Calculated properties

Q: What does SCAN+rVV10 give for Mo2InGaO8 (C2)?
A: The net magnetic moment is 0.17 μB per atom.

Q: What does PBEsol+SOC give for Ti₂Nb₂Mo₂CoCu (P4̄m2)?
A: The net magnetic moment is 0.06 μB per atom.

Task: estimate the HSE06 hybrid DFT result for the (10-10) surface of Mn3Ga (P63/mmc) (13.2 Å film) (remark: not the ground state; doubtful: the cells may be in different spin or electronic states, so their differences needn't come from the stated change).
Answer: net magnetic moment 2.65 μB per atom

Task: estimate the r2SCAN meta-GGA result for the (001) surface plane of Fe₃Ni₂ (Pmna) (11.3 Å film).
Answer: net magnetic moment 2.00 μB per atom

Q: What does DFT (PBEsol) give for Mn₃Fe₂Co₃ (Pmm2) (remark: doubtful)?
A: The net magnetic moment is 0.08 μB per atom.

Q: What does DFT (PBEsol) give for ZrCo4P2 (P42/mnm)?
A: The net magnetic moment is 0.14 μB per atom.

Q: What does HSE06 hybrid DFT give for NiPSe₃ (C2/m) (remark: not the ground state)?
A: The net magnetic moment is 0.40 μB per atom.

Q: What does HSE06+D3(BJ) give for a sheet of HfVSnS6 (Cm) (2 layers)?
A: The net magnetic moment is 0.11 μB per atom.

Q: What does r2SCAN meta-GGA give for the (001) surface plane of FeZn₂ (Cmcm) (12.6 Å film)?
A: The net magnetic moment is 0.85 μB per atom.

Task: estimate the r2SCAN+rVV10 result for BaSr₂CrF₈ (P1̄).
Answer: net magnetic moment 0.33 μB per atom

Task: estimate the TM result for EuAgCuGe₂ (F222).
Answer: net magnetic moment 1.35 μB per atom

Task: estimate the r2SCAN meta-GGA result for CeY₂Cd₉ (Immm).
Answer: net magnetic moment 0.09 μB per atom

Task: estimate the SOGGA result for the (100) surface of CrN (I4/m) (11.2 Å film).
Answer: net magnetic moment 0.12 μB per atom

Task: estimate the HSE03 result for the (112̄0) surface plane of Mn₂AuC (R3̄m) (8.6 Å film).
Answer: net magnetic moment 1.63 μB per atom

Task: estimate the r2SCAN meta-GGA result for the (100) surface of Cu2MnSiS4 (I-42m) (5.3 Å film).
Answer: net magnetic moment 0.62 μB per atom

Task: estimate the r2SCAN meta-GGA result for Ti₅V₃O₁₆ (P1).
Answer: net magnetic moment 0.12 μB per atom